W replacing Si at the coincidence-lattice interface between Si-terminated CoSi2(111) and N-terminated TaN(0001) in the WC structure, 1 solute per 0.86 nm², 7:12 surface unit cell match, twist angle 10.9°, TaN strain -2.2% and -2.2% / RPBE (remark: the same calculation in r2SCAN missed its lab check; an idealized interface, with no sites tried inside the TaN; a lower structure may exist; the clean interface may be only metastable; the conductor would break within itself first; the fracture surfaces are metastable) / Rice-Wang strengthening energy per solute atom (positive = strengthening, negative = embrittling), solute remaining on the TaN surface: 0.77 eV
Ta at the coincidence-site interface formed by Rh(111) and wurtzite-type AlN(000-1) with N termination, 1 solute per 0.75 nm², 4:3 surface unit cell match, twist angle 30°, AlN strain -0.1% and -0.1% / RPBE (remark: the same calculation in r2SCAN missed its lab check; an idealized interface, with no sites tried inside the AlN) / ΔW_sep per solute atom (Rice-Wang), solute on the Rh fracture surface, negative for embrittlement: 0.19 eV
interfacial Ta at coincident Cu(001)/TiN(001), 1 solute per 0.83 nm², 13:9 surface unit cell match, twist angle 33.7°, TiN strain 1.5% and 1.5% / RPBE (remark: the same calculation in r2SCAN missed its lab check; an idealized interface, with no sites tried inside the TiN) / Rice-Wang strengthening energy per solute atom (positive = strengthening, negative = embrittling), solute remaining on the TiN surface: 4.25 eV
Au solute at a Σ17 [001](410) symmetric tilt GB in fcc Cu, 1 solute atom per 0.79 nm² / DFT (r2SCAN) (remark: only its sign was checked against measurements) / Rice-Wang change in work of separation per solute atom, solute left in its as-cleaved position (negative if embrittling): 0.16 eV / solute-induced change in work of separation, without solute migration to a more stable surface site: 0.03 J/m²